compound; case; theory; remark; result
bare Mo(110); "reaction [C5H7O2]* + MoO2Br2 → Br* + [C5H7O2]MoO2Br* at a full inhibitor layer of acetylacetone (enol) (bound by Hacac → C5H7O2* + ½ H2; 3.3 per nm²), 1.54 nm² cell"; rev-vdW-DF2//r2SCAN+rVV10; not checked against measurements; reaction energy (from the separated reactants to the adsorbed products) -0.10 eV
*Al(C₂H₅)₂(CH₃) → *Al(C₂H₅)(CH₃) + *C₂H₅ on the Al-terminated (110) facet of Al₃Ta; -; optB88-vdW//rev-vdW-DF2; this method puts whole depositions too far uphill; reaction energy (each species adsorbed separately) 0.09 eV
the reaction Al(CH3)I* → AlI* + CH3* on Cu(111); -; RPBE//rev-vdW-DF2; "this method puts whole depositions too far uphill; a bond is so stretched that an adsorbate may be little more than its pieces"; reaction energy (each species adsorbed separately) 0.83 eV
0.25 ML O(hcp)/Ru(0001) in the (2×2) phase; "reaction BuSH → SBu* + H* (by S-H scission, on the surface's metal atoms; BuSH = butanethiol), in-plane cell area 1.01 nm²"; RPBE//r2SCAN+rVV10; not checked against measurements; reaction energy (from the separated reactants to the adsorbed products, with the surface annealed) -0.63 eV
F atom transfer from adsorbed SiF₃N(CH₃)₂ to the Si-terminated CoSi₂(111) surface, leaving SiF₂N(CH₃)₂*; -; r2SCAN+rVV10//rev-vdW-DF2; not checked against measurements; reaction energy (each species adsorbed separately) -0.90 eV
H atom transfer from adsorbed CH₃NH to the Si-terminated TaSi₂(10-12) surface, leaving CH₃N*; -; optB88-vdW//rev-vdW-DF2; not checked against measurements; reaction energy (each species adsorbed separately) -0.27 eV
Cl-terminated Si(001)-2×1 (except at the reaction site); reaction In(CH3)3(g) → In(CH3)2* + CH3* (dissociative adsorption) at the two atoms of one dimer (bare Si and bare Si), A_cell = 2.36 nm²; RPBE//r2SCAN+rVV10; not checked against measurements; reaction energy (from the separated reactants to the product) -2.22 eV
AlN(0001), with NH2 on three in four of the top Al atoms and NH3 on the rest; reaction N-H* + Hf(NMe2)4 → N-Hf(NMe2)3* + HNMe2 (Hf(NMe2)4 = tetrakis(dimethylamido)hafnium), 1.00 nm² cell; ωB97M-V//r2SCAN+rVV10; "not checked against measurements; includes a surface proton's move; the polar slab has an unscreened field"; reaction energy (from the separated reactants to the separated products) -1.63 eV
surface reaction CH₃N_ads → CH₂N_ads + H_ads on Al₃Sc(111), Al/Sc termination; -; optB88-vdW//rev-vdW-DF2; not checked against measurements; reaction energy (each species adsorbed separately) 0.65 eV
dissociation step acacH(ad) → acac(ad) + H(ad) on the Ir(111) facet; Hacac: acetylacetone (enol), acac: acetylacetonate; rev-vdW-DF2; not checked against measurements; reaction energy (each species adsorbed separately) -0.11 eV
amorphous SiO₂ with 4.1 OH/nm²; "reaction [C2H3O2]* + Hf(OiPr)4 → OiPr* + [C2H3O2]Hf(OiPr)3 (Hf(OiPr)4 = tetraisopropoxohafnium) at a full inhibitor layer of acetic acid (bound by AcOH + OH* → C2H3O2* + H2O; 3.4 per nm²), less one molecule per cell,, in-plane cell area 1.45 nm²"; r2SCAN+rVV10; "not checked against measurements; one patch of a glass that a learned potential made; the slab has a lower form"; "reaction energy (from the separated reactants to the adsorbed products) -1.71 eV; reaction energy (from the separated reactants to the separated products) -0.34 eV"
reaction TiF₂* + H* → TiF* + HF* on Si-terminated C54-TiSi₂(111); -; rev-vdW-DF2; this method puts whole depositions too far uphill; reaction energy (each species adsorbed separately) 1.21 eV
WCl₆(a) + H(a) → WCl₅(a) + HCl(a) on tetragonal WSi₂(112) (Si-terminated); -; r2SCAN+rVV10//rev-vdW-DF2; this method puts whole depositions too far uphill; reaction energy (each species adsorbed separately) 0.42 eV
borosilicate glass with an atomic ratio B:Si = 4:15 (modeled as Si₃₀B₈O₇₂); reaction B-O + H2O → B-OH + H-O of one molecule with one B-O bond, 3 typical bonds, averaged; r2SCAN on r2SCAN+rVV10 geometries; "the same calculation in r2SCAN+rVV10 missed its lab check on reaction energies; the glass is a bond-switching model"; reaction energy (from the free gas and the empty glass, negative if favourable) -0.11 eV
Si₀.₅Ge₀.₅(100)-(2×1) with the dangling bond of each dimer atom saturated by one H; reaction Si-H* + BuSH → Si-SBu* + H2 (BuSH = butanethiol), in-plane cell area 1.22 nm²; r2SCAN+rVV10; "not checked against measurements; one random arrangement of the alloy"; "reaction energy (from the separated reactants to the adsorbed products) -0.84 eV; reaction energy (from the separated reactants to the separated products) -0.79 eV; desorption energy of the gaseous product 0.04 eV"
the reaction SiN(CH3)2* + H* → HN(CH3)2* + Si* on Ru/Si-terminated CsCl-type RuSi(110); -; optB88-vdW//rev-vdW-DF2; not checked against measurements; reaction energy (each species adsorbed separately) 0.49 eV
reaction cyclo[C(CH2CH3)(SiCl)CHCHCHCH]* → cyclo[C(CH2CH3)(Si)CHCHCHCH]* + Cl* on Ni/Si-terminated NiSi(010) (axes b < a < c); -; r2SCAN+rVV10//rev-vdW-DF2; not checked against measurements; reaction energy (each species adsorbed separately) -0.10 eV
reaction Si2H6* → 2 SiH3* on Si-terminated NiSi2(111) precovered with 3.3 acac per nm²; 1.54 nm² cell, acac: acetylacetonate; optB88-vdW//rev-vdW-DF2; not checked against measurements; reaction energy (each species adsorbed separately) -0.62 eV
clean Si(001)-2×1, strained by +3.0% in its plane, with its top layer of As; reaction 2 As (top layer) → As2(g) + a dimer vacancy (desorption of a group V dimer) at the two atoms of one dimer (bare As and bare As), in-plane supercell area 2.51 nm²; RPBE//r2SCAN+rVV10; "not checked against measurements; for the first to leave a perfect terrace"; reaction energy (to the separated products) 5.26 eV
surface reaction CH₃CH(C)CH₃_ads → CH₃C(C)CH₃_ads + H_ads on NiAl(110), Al/Ni termination; -; RPBE//rev-vdW-DF2; not checked against measurements; reaction energy (each species adsorbed separately) 0.18 eV
surface reaction N(CH₃)₃_ads → CH₃N(CH₂)CH₃_ads + H_ads on CoAl(110), Al/Co termination; -; RPBE//rev-vdW-DF2; not checked against measurements; reaction energy (each species adsorbed separately) -0.10 eV
amorphous HfO₂ with 6.7 OH/nm²; reaction O-H* + AlCl3 → O-AlCl2* + HCl (first ligand exchange), in-plane supercell area 1.19 nm²; ωB97M-V//r2SCAN+rVV10; "not checked against measurements; one patch of a glass that a learned potential made"; "reaction energy (from the separated reactants to the separated products) -1.74 eV; reaction energy (from the separated reactants to the separated products, at the best site found) -1.97 eV; reaction energy (from the separated reactants to the adsorbed products, before desorption) -2.16 eV; desorption energy of the gaseous product 0.41 eV"
bare TiN(100); "reaction [C4H9S]* + Ru(chd)(CO)3 → [C4H9S]Ru(chd)(CO)2* + CO (Ru(chd)(CO)3 = tricarbonyl(1,3-cyclohexadiene)ruthenium) at a full inhibitor layer of butanethiol (bound by BuSH → C4H9S* + ½ H2; 5.6 per nm²), less one molecule per cell,, 1.78 nm² cell"; rev-vdW-DF2//r2SCAN+rVV10; "not checked against measurements; other bonds change too; the reference layer relaxed to a lower form"; "reaction energy (from the separated reactants to the adsorbed products) 1.35 eV; reaction energy (from the separated reactants to the separated products) 1.36 eV"
Cl-covered RuAl(110) (1.0 Cl/nm² on the terrace); etch step *AlCl + *Cl → AlCl2(g) (the Al is an adatom, and takes Cl from the terrace), 1.00 nm² slab cell; rev-vdW-DF2//r2SCAN+rVV10; "not checked against measurements; its electronic state is in doubt; r2SCAN+rVV10's magnetism here may be an artefact; the open-shell product is less sure"; "reaction energy (to the separated products) 3.68 eV; desorption energy of the gaseous product 3.41 eV"
the reaction Al(acac)(CH3)2* → Al(acac)(CH3)* + CH3* on Al/Ir-terminated IrAl(110); acac: acetylacetonate; rev-vdW-DF2; "this method puts whole depositions too far uphill; a bond is so stretched that an adsorbate may be little more than its pieces"; reaction energy (each species adsorbed separately) -0.60 eV
*CoH → *Co + *H on the mixed Co/Si-terminated CoSi(100) surface; -; optB88-vdW//rev-vdW-DF2; this method puts whole depositions too far uphill; reaction energy (each species adsorbed separately) 0.42 eV
the reaction MoOCl4* → MoOCl3* + Cl* on Si-terminated tetragonal MoSi2(112) precovered with 12.1 O per nm²; 1.24 nm² cell; r2SCAN+rVV10//rev-vdW-DF2; "this method puts whole depositions too far uphill; the surface itself rearranges; an adsorbed state may be short-lived; it may split as it lands; the layer has a lower arrangement that the search missed; may include a further rebuilding of the surface; the products may have a lower form, or attract"; reaction energy (each species adsorbed separately) 0.71 eV
the reaction MoO(NH3)* → Mo(NH2)(OH)* on Mo/N-terminated β-Mo2N(001); -; optB88-vdW//rev-vdW-DF2; "this method puts whole depositions too far uphill; the program warned about an electronic state"; reaction energy (each species adsorbed separately) -0.47 eV
reaction Ti(CH3NCH2)(N(CH3)2)2(Cp)* → Ti(N(CH3)2)2(Cp)* + CH3NCH2* on Al-terminated Al3Ti(110); -; optB88-vdW//rev-vdW-DF2; this method puts whole depositions too far uphill; reaction energy (each species adsorbed separately) -0.99 eV